Calculated properties

When RuCoNiAl3 (space group P4mm, tetragonal) is calculated with HSE03, the volume is 12 A^3/atom.
We ran PBEsol on LiInSe2 (space group P-4m2) and found that its calculated band gap E_g is 1.2 eV. As measured, LiInSe2 (Pna21) has a band gap of 2.83 eV (298 K).
When TiTe3 (space group P21/m, monoclinic) (external pressure of 2 GPa) is calculated with r2SCAN+D3(BJ), the volume is 26 A^3/atom.
We ran PBEsol on Cd2Hg4STe5 (space group P3m1, trigonal) (+1.5% strain along [1-100], no Poisson relaxation) and found that its frequency of the lowest Γ-point optical mode (negative values denote imaginary frequencies) is 14.75 1/cm.